Computed values

According to r2SCAN, a substitutionally disordered alloy of NbₓSc₁₋ₓB₂ (x = 0.75) in P6/mmm, hexagonal has a formation energy per atom of -0.87 eV atom⁻¹.
According to HSE06, the C_Si-Pt_Si associate in Si-I has a pairing energy (isolated defects minus complex) for p-type limit, EF = Ev of 0.27 eV, a pairing energy (isolated defects minus complex) for EF = Ev + Eg/2 of 0.70 eV, a pairing energy (isolated defects minus complex) for n-type limit, EF = Ec of 0.59 eV and a pairing energy (isolated defects minus complex) for neutral defects of 0.70 eV.